{"compound": "BN", "space_group": "P63mc", "system": "wurtzite structure, in shear on (0001) along [2-1-10], other stresses relaxed", "method": "r2SCAN meta-GGA", "energy increase ΔE relative to the unsheared crystal at 21% shear strain [meV/atom]": 265.9, "energy increase ΔE relative to the unsheared crystal at 24.5% shear strain [meV/atom]": 352.9, "energy increase ΔE relative to the unsheared crystal at 28% shear strain [meV/atom]": 448.0, "energy increase ΔE relative to the unsheared crystal at 28.4% shear strain [meV/atom]": 460.7}
{"compound": "IrO2", "space_group": "P42/mnm", "system": "rutile-type structure, in shear on (001) along [010], other stresses relaxed", "method": "r2SCAN meta-GGA", "remark": "run without spin, though a magnetic state lies lower at the highest stress", "energy increase ΔE relative to the unsheared crystal at 21% shear strain [meV/atom]": 179.9, "energy increase ΔE relative to the unsheared crystal at 24.5% shear strain [meV/atom]": 246.8, "energy increase ΔE relative to the unsheared crystal at 28% shear strain [meV/atom]": 324.8, "energy increase ΔE relative to the unsheared crystal at 31.5% shear strain [meV/atom]": 412.7, "energy increase ΔE relative to the unsheared crystal at 35% shear strain [meV/atom]": 510.5, "energy increase ΔE relative to the unsheared crystal at 35.9% shear strain [meV/atom]": 536.8}
{"compound": "CoAl", "space_group": "Pm-3m", "system": "in compression along [100], other stresses relaxed", "method": "r2SCAN meta-GGA", "remark": "run without spin, though a magnetic state lies lower at the highest stress", "stored elastic energy at 0.8% strain in compression [meV/atom]": 0.7, "stored elastic energy at 2% strain in compression [meV/atom]": 4.4, "stored elastic energy at 4% strain in compression [meV/atom]": 18.8, "stored elastic energy at 6% strain in compression [meV/atom]": 44.7}
{"compound": "silicon nitride", "space_group": "P31c", "system": "α-Si₃N₄-type, shear system (0001)[1̄21̄0], remaining stresses relaxed to zero", "method": "r2SCAN meta-GGA", "remark": "the indices depend on the axes' setting, which may be turned 180° about c from the usual one", "energy increase ΔE relative to the unsheared crystal at 21% shear strain [meV/atom]": 190.6, "energy increase ΔE relative to the unsheared crystal at 24.5% shear strain [meV/atom]": 257.0, "energy increase ΔE relative to the unsheared crystal at 28% shear strain [meV/atom]": 332.2, "energy increase ΔE relative to the unsheared crystal at 29.8% shear strain [meV/atom]": 372.6, "energy increase ΔE relative to the unsheared crystal at 30.6% shear strain [meV/atom]": 392.2}